Computed values

## substitutional In on Si site 1 (3 Ti and 3 Si neighbors) in layer 1 of the a-Ti₀.₅₀Si₀.₅₀/Si interface (sample 11)
PET-MAD (a learned potential, unrelaxed) results
dopant segregation energy referenced to the bulk: -0.698 eV

## P for Si in plane 5 (site 3, with 1 Ge and 3 Si as neighbours) at a contact of amorphous Ti0.50(Si,Ge)0.50 on Si0.5Ge0.5, wide sample 3
HSE06 (VASP, unrelaxed) results
dopant segregation energy referenced to the bulk: -0.796 eV
change in n-type Schottky barrier height: -0.490 eV

## B dopant occupying Si site 4 in the film of an a-Ti₀.₅₀(Si,Ge)0.50-on-Si₀.₅Ge₀.₅ contact (coordination 3 Ti + 2 Ge + 2 Si, sample 4)
HSE06 + SOC results
dopant segregation energy referenced to the bulk: -0.657 eV
change in n-type Schottky barrier height: -0.081 eV

## B for Si in plane 1 (site 2, with 3 Co and 4 Si as neighbours) at a contact of amorphous Co0.50Si0.50 on Si, sample 1
HSE06 + SOC results
dopant segregation energy referenced to the bulk: -0.362 eV
change in n-type Schottky barrier height: -0.08 eV

## Ga substituting for Ge in plane 5 (site 3, 3 Ge and 1 Si neighbors) at the a-Ti₀.₅₀(Si,Ge)0.50/Si₀.₅Ge₀.₅ interface, sample 9
r²SCAN (VASP, relaxed, k points: 6) results
dopant segregation energy referenced to the bulk: -0.278 eV
change in n-type Schottky barrier height: 0.914 eV
dopant-induced volume change ΔV: -1.53 Å^3

## boron dopant replacing silicon at film site 2, next to 3 Ti and 4 Si atoms, in sample 10 of an amorphous Ti₀.₅₀Si₀.₅₀ contact to silicon
PET-MAD (a learned potential, unrelaxed) results
dopant segregation energy referenced to the bulk: -0.0316 eV

## Sb dopant occupying void site 1, surrounded by 1 Ti, 4 Ge and 2 Si atoms, in the film of amorphous-Ti₀.₅₀(Si,Ge)0.50-on-Si₀.₅Ge₀.₅ contact sample 11
PET-MAD (a learned potential, unrelaxed) results
dopant segregation energy referenced to the bulk: 0.162 eV

## sulfur atom replacing silicon at film site 3, with 6 titanium and 1 silicon neighbours, in wide sample 8 of an amorphous Ti₀.₅₀Si₀.₅₀ contact to silicon
r²SCAN (VASP, relaxed) results
dopant segregation energy referenced to the bulk: -3.39 eV
change in n-type Schottky barrier height: -0.00357 eV
dopant-induced volume change ΔV: -0.180 Å^3